Computed values

encounter complex Sc(N(CH3)2)3·H preceding the gas-phase abstraction that forms Sc(CH3NCH2)(N(CH3)2)2 + H2, doublet spin state by ωB97X-D3(BJ) => scissile C–H bond distance 1.11 angstrom, C-H Mayer bond order (bond broken by the reaction) 0.94, H–H distance (bond formed in the reaction) 2.69 angstrom, MBO(H–H) for the bond made in the reaction 0.00